{"formula": "ScNbZn4", "sg": "#216", "xc": "DFT-r2SCAN", "average volume per atom [Å3/atom]": 15.8}
{"formula": "LaYTe2", "sg": "#160", "xc": "r²SCAN+rVV10", "average volume per atom [Å3/atom]": 31.5}
{"formula": "Pb2BiTaO6", "sg": "#148", "xc": "DFT-r2SCAN", "average volume per atom [Å3/atom]": 15.1}
{"formula": "MgVRuRh", "sg": "F-43m", "xc": "DFT-r2SCAN", "average volume per atom [Å3/atom]": 13.8}
{"formula": "Ba2PtAu3Sn4", "sg": "#115", "xc": "DFT-r2SCAN", "average volume per atom [Å3/atom]": 25.9}
{"formula": "KCuFeSe2", "sg": "#119", "xc": "DFT-r2SCAN", "average volume per atom [Å3/atom]": 22.3}
{"formula": "SrRhIr", "sg": "#74", "xc": "DFT-r2SCAN", "average volume per atom [Å3/atom]": 19.0}
{"formula": "Y2Pt3Zn", "sg": "#194", "xc": "DFT-r2SCAN", "average volume per atom [Å3/atom]": 18.4}